{"compound": "orthorhombic LaPtGe2", "space_group": "Cmcm, No. 63", "method": "SevenNet-0 (machine-learned potential)", "remark": "without LO-TO splitting", "top optical phonon [cm-1]": 214}
{"compound": "rhombohedral Rb2KCu3As2", "space_group": "R-3m, No. 166", "method": "r2SCAN", "median energy of the optical transitions [eV]": 3.709}
{"compound": "SrHfSb", "space_group": "I4/mmm", "method": "PBEsol", "density of states within about 0.2 eV of the Fermi level [states/eV per atom]": 0.888}
{"compound": "cubic Li2CdSi", "space_group": "F-43m, No. 216", "method": "mTASK", "mean electron mass [m_e]": 0.44}
{"compound": "trigonal Cd3BeSeTe3", "space_group": "P3m1, No. 156", "method": "PBEsol", "mean electron mass [m_e]": 0.09}
{"compound": "monoclinic LaY5Sb6", "space_group": "C2/m, No. 12", "method": "HSE06", "remark": "doubtful: it includes the strain energy of another functional's geometry", "energy of formation [eV/atom]": -1.41}
{"compound": "orthorhombic CrRuP", "space_group": "Pnma, No. 62", "method": "r2SCANh", "calculated band gap [eV]": 0.43}
{"compound": "tetragonal CuBiTe2", "space_group": "I-42d, No. 122", "method": "SevenNet-0 (machine-learned potential)", "remark": "without LO-TO splitting", "top optical phonon [cm-1]": 161}
{"compound": "cubic SrBaZrVO6", "space_group": "F-43m, No. 216", "method": "PBEsol", "energy of formation [eV/atom]": -3.08}
{"compound": "orthorhombic ordered Ba0.25Sr0.75Se0.25Te0.75", "space_group": "Amm2, No. 38", "system": "+2% isotropic strain within the (010) plane", "method": "HSE06", "calculated band gap [eV]": 2.54}
{"compound": "InGa4P2Sb3", "space_group": "Imm2", "method": "PET-MAD-S 1.6 (machine-learned potential)", "volume [Å³/atom]": 26.1}
{"compound": "tetragonal ZrMnGe", "space_group": "I4/mmm, No. 139", "system": "+2.25% strain along the [001] axis, no transverse cell relaxation", "method": "PBEsol+DMFT", "largest lasting moment of a d shell in the paramagnet [μB]": 2.241, "largest instantaneous moment of a d shell [μB]": 2.834}